DFT results

CuPt<sub>2</sub>Si (C2/m, monoclinic) / MACE-MPA-0 (machine-learned potential) (remark: doubtful: it relaxed to a cell whose proportions differ from the given one's by over 8%; without LO-TO splitting) / top optical phonon 318 cm⁻¹
ordered Si<sub>0.5</sub>Sn<sub>0.5</sub> (P6<sub>3</sub>mc, hexagonal), -1% biaxial strain in the (0001) plane / PBEsol / volume 27 Å³ per atom
ordered Nb<sub>2</sub>In<sub>0.5</sub>Ga<sub>0.5</sub> (C2/m, monoclinic) / PBEsol / density of states within about 0.2 eV of the Fermi level 0.960 states/eV per atom / shear modulus (Hill average) 59.93 GPa / Young's modulus (Hill average) 160.0 GPa / Poisson's ratio (Hill average) 0.335 / longitudinal speed of sound in a polycrystal 5.279 km/s / transverse speed of sound in a polycrystal 2.629 km/s
W3S8O (Cmmm), at 8 GPa / vdW-DF-cx / lowest optical phonon at the zone centre (negative if imaginary) -407.5 cm⁻¹